r²SCAN run on orthopyroxene magnesium metagermanate finished: B/G ratio = 1.80, longitudinal wave speed cL = 6.94 km/s, sound velocity vT (shear mode) = 3.92 km/s, mean sound speed = 4.36 km/s, Debye temperature = 579 K, minimum lattice thermal conductivity = 1.6 W m⁻¹ K⁻¹; vs lab value: MgGeO3 (ilmenite structure, R-3): longitudinal speed of sound 7.97 km/s (polycrystal), transverse speed of sound 4.21 km/s (polycrystal)
r²SCAN run on Zn2GeAs4 (Pnma) finished: B/G ratio = 1.78, longitudinal wave speed cL = 4.33 km/s, sound velocity vT (shear mode) = 2.45 km/s, mean sound speed = 2.73 km/s, Debye temperature = 291 K, minimum lattice thermal conductivity = 0.66 W m⁻¹ K⁻¹
r2SCAN+rVV10 run on C₉H₈AgN₅O₃S₂ (P2₁) finished: B/G ratio = 3.02, longitudinal wave speed cL = 3.26 km/s, sound velocity vT (shear mode) = 1.56 km/s, mean sound speed = 1.76 km/s, Debye temperature = 238 K, minimum lattice thermal conductivity = 0.73 W m⁻¹ K⁻¹
r²SCAN run on ErNiB4 (I4/mmm) (remark: metallic, and in good metals electrons carry most of the heat) finished: B/G ratio = 1.37, longitudinal wave speed cL = 7.23 km/s, sound velocity vT (shear mode) = 4.40 km/s, mean sound speed = 4.86 km/s, Debye temperature = 675 K, minimum lattice thermal conductivity = 1.9 W m⁻¹ K⁻¹
r2SCAN+rVV10 run on As₁₆Te₃ (R-3m) (remark: metallic, and in good metals electrons carry most of the heat) finished: B/G ratio = 1.67, longitudinal wave speed cL = 3.57 km/s, sound velocity vT (shear mode) = 2.06 km/s, mean sound speed = 2.28 km/s, Debye temperature = 238 K, minimum lattice thermal conductivity = 0.52 W m⁻¹ K⁻¹
r²SCAN run on CsCl-type HgLi (remark: metallic, and in good metals electrons carry most of the heat) finished: B/G ratio = 1.94, longitudinal wave speed cL = 2.52 km/s, sound velocity vT (shear mode) = 1.39 km/s, mean sound speed = 1.55 km/s, Debye temperature = 177 K, minimum lattice thermal conductivity = 0.43 W m⁻¹ K⁻¹
r²SCAN run on Be₂ZnTe₃ (Cc) finished: B/G ratio = 1.57, longitudinal wave speed cL = 4.42 km/s, sound velocity vT (shear mode) = 2.60 km/s, mean sound speed = 2.88 km/s, Debye temperature = 295 K, minimum lattice thermal conductivity = 0.63 W m⁻¹ K⁻¹
r²SCAN run on Al₂SrGeO₆ (C2/c) finished: B/G ratio = 1.94, longitudinal wave speed cL = 5.13 km/s, sound velocity vT (shear mode) = 2.84 km/s, mean sound speed = 3.16 km/s, Debye temperature = 392 K, minimum lattice thermal conductivity = 1.0 W m⁻¹ K⁻¹
r²SCAN run on ordered Y₃SiTe₀.₅S₁.₅ (C2/m) (remark: metallic, and in good metals electrons carry most of the heat) finished: B/G ratio = 1.52, longitudinal wave speed cL = 5.54 km/s, sound velocity vT (shear mode) = 3.28 km/s, mean sound speed = 3.63 km/s, Debye temperature = 375 K, minimum lattice thermal conductivity = 0.81 W m⁻¹ K⁻¹
r²SCAN run on GaCo₅Y₅ (Cmcm) (remark: metallic, and in good metals electrons carry most of the heat) finished: B/G ratio = 2.72, longitudinal wave speed cL = 4.33 km/s, sound velocity vT (shear mode) = 2.15 km/s, mean sound speed = 2.42 km/s, Debye temperature = 266 K, minimum lattice thermal conductivity = 0.66 W m⁻¹ K⁻¹
r²SCAN run on Ga₃MgCa₃ (Cmcm) (remark: metallic, and in good metals electrons carry most of the heat) finished: B/G ratio = 1.69, longitudinal wave speed cL = 4.75 km/s, sound velocity vT (shear mode) = 2.73 km/s, mean sound speed = 3.03 km/s, Debye temperature = 306 K, minimum lattice thermal conductivity = 0.65 W m⁻¹ K⁻¹
r²SCAN run on YLa₄N₅ (I4) finished: B/G ratio = 2.30, longitudinal wave speed cL = 5.44 km/s, sound velocity vT (shear mode) = 2.85 km/s, mean sound speed = 3.19 km/s, Debye temperature = 363 K, minimum lattice thermal conductivity = 0.90 W m⁻¹ K⁻¹
r²SCAN run on Al₈Mn₄U (I4/mmm) (remark: metallic, and in good metals electrons carry most of the heat) finished: B/G ratio = 1.24, longitudinal wave speed cL = 6.15 km/s, sound velocity vT (shear mode) = 3.83 km/s, mean sound speed = 4.22 km/s, Debye temperature = 503 K, minimum lattice thermal conductivity = 1.2 W m⁻¹ K⁻¹
r2SCAN+rVV10 run on Pr₁₀C₄Br₁₅ (P-1) (remark: metallic, and in good metals electrons carry most of the heat) finished: B/G ratio = 1.84, longitudinal wave speed cL = 3.11 km/s, sound velocity vT (shear mode) = 1.75 km/s, mean sound speed = 1.94 km/s, Debye temperature = 187 K, minimum lattice thermal conductivity = 0.38 W m⁻¹ K⁻¹
r²SCAN run on HgAg₂SiSeS₃ (Cm) finished: B/G ratio = 3.42, longitudinal wave speed cL = 3.66 km/s, sound velocity vT (shear mode) = 1.68 km/s, mean sound speed = 1.89 km/s, Debye temperature = 198 K, minimum lattice thermal conductivity = 0.48 W m⁻¹ K⁻¹
r2SCAN+rVV10 run on CH₇CuN₉ (C2/c) finished: B/G ratio = 2.27, longitudinal wave speed cL = 4.70 km/s, sound velocity vT (shear mode) = 2.48 km/s, mean sound speed = 2.77 km/s, Debye temperature = 398 K, minimum lattice thermal conductivity = 1.3 W m⁻¹ K⁻¹